Computed values

formula  space group  case  method  mean density of states in a window of roughly ±0.4 eV centred on EF [states/eV per atom]
PPd5  C2/m  constrained to the Pd5As lattice  mBEEF  0.615